{"formula": "solution reaction HF + SiF₃(OP(O)(OH)₂) → SiF₄ + H₃PO₄ (solvent: water)", "case": "1 mol dm⁻³ in pure water, undissociated forms, no explicit solvent", "xc": "PBE0-D3(BJ)/SMD//B3LYP-D4", "remark": "checked against only a few measurements; the continuum hydrates HF too weakly", "reaction free energy at 25 °C [kJ mol⁻¹]": -34.7}
{"formula": "removal of one bromine atom from an isolated MoClBr₂ molecule to leave MoClBr", "xc": "r2SCAN-D4//ωB97X-D3(BJ)", "remark": "not checked against measurements", "BDE at 0 K [eV]": 3.44}